crystal & symmetry & system & method & remark & result \\
\hline
Hf3Zr2Sn & Pmm2 & Na substituting for Zr (site 3 of 3), 1 in 8 & GGA-PBEsol & - & a-axis lattice constant 3.164 Å; lattice parameter b 15.21 Å; length of lattice vector c 5.402 Å; average bond length at the dopant site (12 nearest neighbors) 3.143 Å; relative change in volume per atom -0.032 % \\
Li$_{4}$Ag$_{2}$InBi & R3m & - & r²SCAN+SOC & - & theoretical E$_{gap}$ 0.00 eV \\
MgCdSn$_{2}$O$_{6}$ & Cm & - & LDA & doubtful & reciprocal of the direction-averaged inverse hole effective mass 4.342 m0 \\
CsTlI3 & Pm-3m & - & GGA-PBE & - & DOS within ~0.4 eV of E$_{F}$ 0.262 states/eV per atom \\